{"compound": "zinc-blende GaAs", "space_group": "F-43m", "system": "interstitial Ir, charge +2, spin 1/2, about Cs symmetry, nucleus: As with 1 Ir at 2.42 Å and 3 Ga at 2.47 to 2.51 Å, 2.42 Å from the atom with the most spin, mean of 2 alike", "method": "DD-PBE0 on HSE06 geometries", "quadrupole coupling constant e²qQ/h of ⁷⁵As [MHz]": 54.8, "Voronoi spin population of the atom [electrons]": 0.048}